Computed values

* GeHf<sub>3</sub>C<sub>3</sub>Sn in No. 156, at 6 gigapascals: PBE D(E) averaged from about 0.2 eV below to about 0.2 eV above E<sub>F</sub> 0.125 states/eV per atom
* Sc<sub>4</sub>ZnPb in No. 187: PBEsol D(E) averaged from about 0.2 eV below to about 0.2 eV above E<sub>F</sub> 1.384 states/eV per atom
* HfTaTi<sub>2</sub>Si<sub>4</sub> in No. 6: PBEsol D(E) averaged from about 0.2 eV below to about 0.2 eV above E<sub>F</sub> 0.450 states/eV per atom
* DyRh3C in Pm-3m: revPBE+U D(E) averaged from about 0.2 eV below to about 0.2 eV above E<sub>F</sub> 1.752 states/eV per atom, spin polarization around the Fermi energy -87.80 %, maximum local spin moment 4.914 Bohr magnetons
* NiAsS<sub>3</sub>, 2D slab, using the NiPS<sub>3</sub> cell parameters: PBE D(E) averaged from about 0.2 eV below to about 0.2 eV above E<sub>F</sub> 0.524 states/eV per atom, spin polarization around the Fermi energy 54.99 %, maximum local spin moment 0.656 Bohr magnetons
* Ga<sub>4</sub>NAs<sub>2</sub>Sb in No. 25: r²SCAN D(E) averaged from about 0.2 eV below to about 0.2 eV above E<sub>F</sub> 0.097 states/eV per atom
* MoSn<sub>2</sub>S<sub>6</sub> in No. 12, uniaxial [100] strain of +1%: r2SCAN+rVV10 D(E) averaged from about 0.2 eV below to about 0.2 eV above E<sub>F</sub> 0.242 states/eV per atom, spin polarization around the Fermi energy 35.71 %, maximum local spin moment 1.397 Bohr magnetons
* Ta<sub>2</sub>Ga in No. 194: AM05 D(E) averaged from about 0.2 eV below to about 0.2 eV above E<sub>F</sub> 0.712 states/eV per atom
* NaBa3N in P63/mmc, -2% biaxial strain in the (10-10) plane: PBEsol D(E) averaged from about 0.2 eV below to about 0.2 eV above E<sub>F</sub> 0.744 states/eV per atom, E<sub>strained</sub> − E<sub>unstrained</sub> 2.969 meV/atom, mean biaxial stress (tension positive) -0.566 GPa
* BiTaTe<sub>2</sub>Se<sub>2</sub> in No. 156: LDA D(E) averaged from about 0.2 eV below to about 0.2 eV above E<sub>F</sub> 0.737 states/eV per atom
* Ga<sub>4</sub>Sn<sub>3</sub>Pb in No. 121, at 1 gigapascals: PBEsol (remark: doubtful) D(E) averaged from about 0.2 eV below to about 0.2 eV above E<sub>F</sub> 0.483 states/eV per atom
* epsilon-Cu<sub>3</sub>Sn in No. 59, biaxially strained by +3.6% in the (001) plane: r²SCAN D(E) averaged from about 0.2 eV below to about 0.2 eV above E<sub>F</sub> 0.243 states/eV per atom, mean biaxial stress (tension positive) 4.733 GPa
* Sr<sub>2</sub>TiTaO<sub>6</sub> in No. 123: PBE+rVV10L D(E) averaged from about 0.2 eV below to about 0.2 eV above E<sub>F</sub> 0.221 states/eV per atom
* D022-TiGa<sub>3</sub>, uniaxial [110] strain of -2%: PBEsol D(E) averaged from about 0.2 eV below to about 0.2 eV above E<sub>F</sub> 0.349 states/eV per atom, Fermi velocity averaged over the Fermi surface 5.732 10⁵ m/s
* Ti<sub>2</sub>W<sub>2</sub>RuCu<sub>3</sub> in No. 107: PBE D(E) averaged from about 0.2 eV below to about 0.2 eV above E<sub>F</sub> 0.796 states/eV per atom
* ordered PdNiGe<sub>0.5</sub>Si<sub>1.5</sub> in No. 6: r²SCAN D(E) averaged from about 0.2 eV below to about 0.2 eV above E<sub>F</sub> 0.305 states/eV per atom
* ordered PbSn<sub>0.5</sub>Ge<sub>0.5</sub> in No. 115: r²SCAN D(E) averaged from about 0.2 eV below to about 0.2 eV above E<sub>F</sub> 0.172 states/eV per atom, Fermi velocity averaged over the Fermi surface 6.623 10⁵ m/s
* YS (yttrium monosulphide) in No. 225, using the YSe cell parameters: LDA D(E) averaged from about 0.2 eV below to about 0.2 eV above E<sub>F</sub> 0.485 states/eV per atom, Fermi velocity averaged over the Fermi surface 8.331 10⁵ m/s
* WVS₂Se₂ in P3m1, no. 156, +1% biaxial strain in the (0001) plane: LDA D(E) averaged from about 0.2 eV below to about 0.2 eV above E<sub>F</sub> 0.466 states/eV per atom, spin polarization around the Fermi energy -21.29 %, maximum local spin moment 0.436 Bohr magnetons
* FeNiB<sub>2</sub> in No. 119, biaxially strained by -4.5% in the (110) plane: PBEsol D(E) averaged from about 0.2 eV below to about 0.2 eV above E<sub>F</sub> 0.583 states/eV per atom, spin polarization around the Fermi energy -60.44 %, maximum local spin moment 0.802 Bohr magnetons, E<sub>strained</sub> − E<sub>unstrained</sub> 66.45 meV/atom, mean biaxial stress (tension positive) -32.43 GPa
* ordered Ti<sub>0.5</sub>Zr<sub>0.5</sub>N in No. 187, using the HfZrN<sub>2</sub> cell parameters: PBE D(E) averaged from about 0.2 eV below to about 0.2 eV above E<sub>F</sub> 0.334 states/eV per atom, Fermi velocity averaged over the Fermi surface 3.667 10⁵ m/s
* Ti<sub>2</sub>InC MAX phase, biaxially strained by +1.5% in the (11-20) plane: r²SCAN D(E) averaged from about 0.2 eV below to about 0.2 eV above E<sub>F</sub> 0.290 states/eV per atom
* Pb₂HfRuO₆ in P4/mmm, no. 123, at 5 GPa: PBEsol D(E) averaged from about 0.2 eV below to about 0.2 eV above E<sub>F</sub> 0.366 states/eV per atom, spin polarization around the Fermi energy 5.15 %, maximum local spin moment 0.839 Bohr magnetons
* ordered RuGe<sub>0.5</sub>Si<sub>0.5</sub> in No. 123: PBE D(E) averaged from about 0.2 eV below to about 0.2 eV above E<sub>F</sub> 0.145 states/eV per atom
* VNbSe<sub>4</sub> in No. 187, biaxially strained by -0.8% in the (0001) plane: PBE+D3(BJ) D(E) averaged from about 0.2 eV below to about 0.2 eV above E<sub>F</sub> 0.584 states/eV per atom, spin polarization around the Fermi energy -16.53 %, maximum local spin moment 0.877 Bohr magnetons, E<sub>strained</sub> − E<sub>unstrained</sub> 1.769 meV/atom, mean biaxial stress (tension positive) -1.535 GPa
* Ta<sub>2</sub>MoOs in No. 225, biaxially strained by +3% in the (001) plane: PBE D(E) averaged from about 0.2 eV below to about 0.2 eV above E<sub>F</sub> 0.290 states/eV per atom, Fermi velocity averaged over the Fermi surface 4.646 10⁵ m/s, E<sub>strained</sub> − E<sub>unstrained</sub> 47.80 meV/atom, mean biaxial stress (tension positive) 14.91 GPa
* HfZr<sub>2</sub>SiN<sub>4</sub> in No. 25: PBEsol D(E) averaged from about 0.2 eV below to about 0.2 eV above E<sub>F</sub> 0.232 states/eV per atom
* NiAs-type chromium(II) telluride: PBEsol (remark: not the ground state) D(E) averaged from about 0.2 eV below to about 0.2 eV above E<sub>F</sub> 1.202 states/eV per atom, Fermi velocity averaged over the Fermi surface 3.020 10⁵ m/s, maximum local spin moment 3.638 Bohr magnetons; vs measured: ordered moment = 2.45 μB (NiAs type, for Cr)
* LiGaGe in No. 186: PBE+D3(BJ) (remark: doubtful) D(E) averaged from about 0.2 eV below to about 0.2 eV above E<sub>F</sub> 0.079 states/eV per atom
* Ca2AuInO4 in P4/mmm, on the lattice of Ca2AuGaO4: PBE D(E) averaged from about 0.2 eV below to about 0.2 eV above E<sub>F</sub> 0.165 states/eV per atom
* Ag<sub>5</sub>CuSn<sub>2</sub> in No. 25, biaxially strained by -3% in the (100) plane: PBE D(E) averaged from about 0.2 eV below to about 0.2 eV above E<sub>F</sub> 0.275 states/eV per atom, mean biaxial stress (tension positive) -3.602 GPa
* Ag<sub>2</sub>CuSn in No. 25: revPBE D(E) averaged from about 0.2 eV below to about 0.2 eV above E<sub>F</sub> 0.276 states/eV per atom